## Fe3Co2Pt3 (space group No. 71)
r2SCAN results
states at Fermi level with spin-orbit coupling: 0.68 per eV per atom
cohesive energy with spin-orbit coupling: 5.02 eV/atom

## RuAu3Zn6 (space group No. 11)
r2SCAN results
states at Fermi level with spin-orbit coupling: 0.31 per eV per atom

## CsNiOs2O8 (space group P-1)
r2SCAN+U results
states at Fermi level with spin-orbit coupling: 0.48 per eV per atom

## Th4Si3S (space group I4/mmm)
r2SCAN results
states at Fermi level with spin-orbit coupling: 0.42 per eV per atom

## Ba2Cu2IrO6 (space group R-3m)
r2SCAN results
states at Fermi level with spin-orbit coupling: 0.29 per eV per atom

## PtBi2 (space group Pbca)
r2SCAN+rVV10 results
states at Fermi level with spin-orbit coupling: 0.21 per eV per atom

## Cu3Pt3Se8 (space group No. 166)
r2SCAN results
states at Fermi level with spin-orbit coupling: 0.29 per eV per atom

## Sc6Mg5Tl (space group No. 65)
r2SCAN results
states at Fermi level with spin-orbit coupling: 0.79 per eV per atom